DFT results

## the gas-phase ion-pair formation e⁻ + CF2I2 → CF2I⁺ + I⁻ + e⁻
PBE0-D3(BJ)//ωB97X-D3(BJ) results
remark: not checked against measurements
thermochemical threshold energy at 0 K: 7.13 eV

## dissociative electron ionisation of an isolated GeH₂Cl molecule into GeHCl⁺, atomic hydrogen and 2 outgoing electrons
r2SCAN-D4//ωB97X-D3(BJ) results
remark: not checked against measurements
thermochemical threshold energy at 0 K: 11.28 eV

## gas-phase dissociative ionization e⁻ + Ru(allyl)(CO) → Ru(allyl) + CO⁺ + 2 e⁻
B2GP-PLYP-D3(BJ)//ωB97X-D3(BJ) results
remark: not checked against measurements
thermochemical threshold energy at 0 K: 16.34 eV

## Rh(CO)₂ + Cl⁺ + 2e⁻ channel in the electron ionization of gas-phase RhCl(CO)₂
CCSD(T)//ωB97X-D3(BJ) results
remark: not checked against measurements
thermochemical threshold energy at 0 K: 16.64 eV

## gas-phase dissociative ionization e⁻ + BBr3(PMe3) → BBr2(PMe3) + Br⁺ + 2 e⁻
B2GP-PLYP-D3(BJ)//ωB97X-D3(BJ) results
remark: not checked against measurements
thermochemical threshold energy at 0 K: 15.59 eV

## dissociative electron attachment to gas-phase SiFBr₂I yielding Br⁻ and SiFBrI
B2GP-PLYP-D3(BJ)//ωB97X-D3(BJ) results
remark: not checked against measurements
thermochemical threshold energy at 0 K: 0.57 eV

## the gas-phase dissociative electron attachment e⁻ + ZrBr2 → ZrBr⁻ + Br
r2SCAN-D4//ωB97X-D3(BJ) results
remark: not checked against measurements
thermochemical threshold energy at 0 K: 3.71 eV

## electron-induced dipolar dissociation of gaseous PdOF into F⁻ and PdO⁺
CCSD(T)//ωB97X-D3(BJ) results
remark: not checked against measurements
thermochemical threshold energy at 0 K: 9.37 eV